With PW91, we obtain for Co [Fm3̄m, cubic] (spin-restricted) (remark: doubtful: it includes the strain energy of another functional's geometry) a total energy with respect to the ferromagnetically initialised solution of 167.6 meV per Co atom.
Calculations on L10 CoPt [P4/mmm, tetragonal] (AFM, alternating (001) planes) with r²SCAN (remark: doubtful: it includes the strain energy of another functional's geometry) yield a total energy with respect to the ferromagnetically initialised solution of 21.88 meV per Co atom.
Calculations on CoAg [P63/mmc] (no spin) with SCAN (remark: doubtful: it includes the strain energy of another functional's geometry) yield a total energy with respect to the ferromagnetically initialised solution of 894.1 meV per Co atom.
Calculations on WCoGe [P6̄2m, hexagonal] (spin-restricted) with LDA (VWN) (remark: doubtful: it includes the strain energy of another functional's geometry) yield a total energy with respect to the ferromagnetically initialised solution of -16.32 meV per Co atom.
With WC, we obtain for spherocobaltite (CoCO₃) (AFM, alternating (0001) planes) (remark: doubtful: it includes the strain energy of another functional's geometry) a total energy with respect to the ferromagnetically initialised solution of -14.80 meV per Co atom.
Calculations on GeCo [Pm-3m] (no spin) with r²SCAN (remark: doubtful: it includes the strain energy of another functional's geometry) yield a total energy with respect to the ferromagnetically initialised solution of 211.2 meV per Co atom.
With PBE, we obtain for CoPd [Pmm2, orthorhombic] (spin-restricted) (remark: doubtful: it includes the strain energy of another functional's geometry) a total energy with respect to the ferromagnetically initialised solution of 459.5 meV per Co atom.
Calculations on perovskite SrCoO₃ (spin-restricted) with PBE yield a total energy with respect to the ferromagnetically initialised solution of 463.5 meV per Co atom.
Calculations on antiperovskite ZnCo₃C (spin-restricted) with PBEsol yield a total energy with respect to the ferromagnetically initialised solution of 10.41 meV per Co atom.
With LDA, we obtain for Co4N [Pm-3m] (no spin) (remark: doubtful: it includes the strain energy of another functional's geometry) a total energy with respect to the ferromagnetically initialised solution of 143.0 meV per Co atom.
Calculations on Co₃Pt₃Al₂ [Fmmm, orthorhombic] (spin-restricted) with WC (remark: doubtful: it includes the strain energy of another functional's geometry) yield a total energy with respect to the ferromagnetically initialised solution of 63.59 meV per Co atom.
With r²SCAN, we obtain for Ba₂CoSi₂O₇ [P4̄2₁m, tetragonal] (spin-restricted) (remark: doubtful: it includes the strain energy of another functional's geometry) a total energy with respect to the ferromagnetically initialised solution of 2306 meV per Co atom.
With WC, we obtain for LaYCo₄P₄ [C2/m, monoclinic] (spin-restricted) (remark: doubtful: it includes the strain energy of another functional's geometry) a total energy with respect to the ferromagnetically initialised solution of 58.61 meV per Co atom.
With LDA, we obtain for CoAl [R3̄m, rhombohedral] (AFM, alternating (101̄1) planes) (remark: doubtful: it includes the strain energy of another functional's geometry) a total energy with respect to the ferromagnetically initialised solution of -11.44 meV per Co atom.
Calculations on Ca2CoSi2O7 [P-421m] (spins alternating (100) planes) with LDA (remark: doubtful: it includes the strain energy of another functional's geometry) yield a total energy with respect to the ferromagnetically initialised solution of -19.20 meV per Co atom.
With LDA, we obtain for antiperovskite MgCCo₃ (spin-restricted) (remark: doubtful: it includes the strain energy of another functional's geometry) a total energy with respect to the ferromagnetically initialised solution of 1.81 meV per Co atom.
With RPBE, we obtain for Co₃PdB₂ [Fmm2, orthorhombic] (AFM, alternating (100) planes) (remark: doubtful: it includes the strain energy of another functional's geometry) a total energy with respect to the ferromagnetically initialised solution of 58.90 meV per Co atom.
Calculations on shandite Co₃Sn₂S₂ (spin-restricted) with PBE+U (remark: doubtful: it includes the strain energy of another functional's geometry) yield a total energy with respect to the ferromagnetically initialised solution of 211.9 meV per Co atom.
With AM05, we obtain for H4CoO2BrCl [Cm] (spins alternating (001) planes) (remark: doubtful: it includes the strain energy of another functional's geometry) a total energy with respect to the ferromagnetically initialised solution of 16.05 meV per Co atom.
Calculations on BaCoSO [Cmcm, orthorhombic] (AFM, alternating (100) planes) with PBE (remark: doubtful: it includes the strain energy of another functional's geometry) yield a total energy with respect to the ferromagnetically initialised solution of 12.58 meV per Co atom.
Calculations on LaCoO₃ [Imma, orthorhombic] (spin-restricted) with PBEsol (remark: doubtful: it includes the strain energy of another functional's geometry) yield a total energy with respect to the ferromagnetically initialised solution of 4.68 meV per Co atom.
With r²SCAN, we obtain for CoS2 [Pa-3] (spins alternating (001) planes) (remark: doubtful: it includes the strain energy of another functional's geometry) a total energy with respect to the ferromagnetically initialised solution of 162.3 meV per Co atom.
Calculations on TaWCo4 [F-43m] (no spin) with r2SCAN+rVV10 (remark: doubtful: it includes the strain energy of another functional's geometry) yield a total energy with respect to the ferromagnetically initialised solution of 156.8 meV per Co atom.
With PBEsol, we obtain for alpha-CoSO₄ (spin-restricted) (remark: doubtful: it includes the strain energy of another functional's geometry) a total energy with respect to the ferromagnetically initialised solution of 896.3 meV per Co atom.
Calculations on CoAuAg₂ [Pmm2, orthorhombic] (spin-restricted) with PBEsol yield a total energy with respect to the ferromagnetically initialised solution of 268.7 meV per Co atom.
Calculations on ordered Ta₀.₂₅Nb₀.₇₅Co₂ [P3m1, trigonal] (spin-restricted) with r²SCAN (remark: doubtful: it includes the strain energy of another functional's geometry) yield a total energy with respect to the ferromagnetically initialised solution of 74.08 meV per Co atom.
With PBE, we obtain for Co₃In₂Te₂ [R3̄m, rhombohedral] (spin-restricted) (remark: doubtful: it includes the strain energy of another functional's geometry) a total energy with respect to the ferromagnetically initialised solution of 29.60 meV per Co atom.
With LDA, we obtain for ThCr2Si2-type BaCo₂As₂ (spin-restricted) (remark: doubtful: it includes the strain energy of another functional's geometry) a total energy with respect to the ferromagnetically initialised solution of -10.13 meV per Co atom.
With r²SCAN, we obtain for ThCr2Si2-type LaCo₂P₂ [I4/mmm, tetragonal] (spin-restricted) (remark: doubtful: it includes the strain energy of another functional's geometry) a total energy with respect to the ferromagnetically initialised solution of 50.76 meV per Co atom.
Calculations on NbWCo6 [P-6m2] (spins alternating (0001) planes) with LDA (remark: doubtful: it includes the strain energy of another functional's geometry) yield a total energy with respect to the ferromagnetically initialised solution of -3.91 meV per Co atom.
With PBEsol, we obtain for Co₃Ag [I4/mmm, tetragonal] (spin-restricted) (remark: doubtful: it includes the strain energy of another functional's geometry) a total energy with respect to the ferromagnetically initialised solution of 261.7 meV per Co atom.
Calculations on Co₇Si₄ [P6̄m2, hexagonal] (AFM, alternating (112̄0) planes) with LDA (remark: doubtful: it includes the strain energy of another functional's geometry) yield a total energy with respect to the ferromagnetically initialised solution of -0.68 meV per Co atom.